| Crystal | System | Method | Zero-point vibrational energy (ZPVE) correction to the reaction energy of the product relative to the separated reactants [eV] |
|---|---|---|---|
| bare Si(100) surface with buckled (asymmetric) dimers ordered p(2×2) | reaction MoO2Cl2 → MoO2Cl* + Cl* (dissociative adsorption), 1.18 nm² cell | r²SCAN+rVV10 | 0.04 |